Simulation summary

formula	symmetry	case	method	result
rhombohedral Hf2Ta5NbC6	R3m	long dopant–dopant distance	r2SCAN+SOC	electronic density of states near the Fermi level (within about 0.4 eV) 0.372 states/eV per atom
trigonal U2PN2	P-3m1	(10-11) slab, slab thickness = 5.8 Å	PBEsol	avg. NN distance r_NN 2.219 Å; geometric slab thickness excluding atomic radii 4.732 Å; minimum atomic pair distance r_min 2.055 Å